Calculations on Ca-doped anatase TiO2 with 2 Ca substituting for Ti and 2 oxygen vacancies per 8 formula units (most stable of the configurations tested, unstressed) with DFT (LDA) (remark: the same calculation in r2SCAN+rVV10 missed its lab check; the rutile cell is probably only metastable; the rutile cell is partly reconstructed; the anatase cell is probably only metastable; the anatase cell is partly reconstructed; these methods wrongly put other TiO2 phases below rutile) yield an energy relative to the rutile phase of -139.2 meV per formula unit. With DFT-PBEsol, we obtain for anatase TiO2 with 1 Ti replaced by Ge in a supercell of 16 formula units (fully optimized at 0 GPa) (remark: the same calculation in r2SCAN+rVV10 missed its lab check; these methods wrongly put other TiO2 phases below rutile) an energy relative to the rutile phase of -50.0 meV per formula unit. Calculations on anatase-phase TiO2 in which 1 Mg and 2 Ta replace Ti atoms in a cell of 16 formula units (most stable of the configurations tested, unstressed) with DFT-PBEsol (remark: the same calculation in r2SCAN+rVV10 missed its lab check; the rutile cell can't hold a distortion that may lower it; these methods wrongly put other TiO2 phases below rutile) yield an energy relative to the rutile phase of -47.7 meV per formula unit. With HSE06 on r²SCAN+rVV10 geometries, we obtain for α-PbO2-structured TiO2 with 1 Ga_Ti and 1 Ta_Ti substitutions in 8 formula units (most stable of the configurations tested, unstressed) (remark: the same calculation in r2SCAN+rVV10 missed its lab check; these methods wrongly put other TiO2 phases below rutile; the α-PbO2-type cell's phonons weren't tested) an energy relative to the rutile phase of -11.6 meV per formula unit. With DFT-PBEsol, we obtain for barium-doped TiO2 anatase (1 Ba in place of titanium and 1 vacant oxygen site in 8 formula units) (most stable of the configurations tested, unstressed) (remark: the same calculation in r2SCAN+rVV10 missed its lab check; the rutile cell is partly reconstructed; the anatase cell is probably only metastable; the anatase cell is partly reconstructed; these methods wrongly put other TiO2 phases below rutile) an energy relative to the rutile phase of -90.7 meV per formula unit. With DFT-PBEsol, we obtain for brookite GeO2 (stress-free) (remark: the same calculation in r2SCAN+rVV10 missed its lab check; the brookite cell's phonons weren't tested) an energy relative to the rutile phase of 172.3 meV per formula unit. Calculations on TiO2 in the brookite structure with substitution of 1 Sn for Ti per 8 f.u. (fully optimized at 0 GPa) with DFT-PBEsol (remark: the same calculation in r2SCAN+rVV10 missed its lab check; these methods wrongly put other TiO2 phases below rutile; the brookite cell's phonons weren't tested) yield an energy relative to the rutile phase of -20.7 meV per formula unit. With DFT (LDA), we obtain for an α-PbO2-type TiO2 supercell (8 formula units) containing 1 Pb_Ti and 2 F_O substitutional defects (most stable of the configurations tested, unstressed) (remark: the same calculation in r2SCAN+rVV10 missed its lab check; the α-PbO2-type cell is partly reconstructed; functionals give different forms of the α-PbO2-type cell; these methods wrongly put other TiO2 phases below rutile; the α-PbO2-type cell's phonons weren't tested) an energy relative to the rutile phase of -6.3 meV per formula unit. With DFT (LDA), we obtain for (Ba, H) co-doped anatase TiO2 (1 Ba_Ti + 2 H_i in 16 f.u.) (most stable of the configurations tested, unstressed) (remark: the same calculation in r2SCAN+rVV10 missed its lab check; the rutile cell is partly reconstructed; the rutile cell can't hold a distortion that may lower it; these methods wrongly put other TiO2 phases below rutile) an energy relative to the rutile phase of -85.4 meV per formula unit. With HSE06 on r²SCAN+rVV10 geometries, we obtain for (Sr, H) co-doped anatase TiO2 (1 Sr_Ti + 2 H_i in 16 f.u.) (most stable of the configurations tested, unstressed) (remark: the same calculation in r2SCAN+rVV10 missed its lab check; the rutile cell can't hold a distortion that may lower it; these methods wrongly put other TiO2 phases below rutile) an energy relative to the rutile phase of -110.8 meV per formula unit.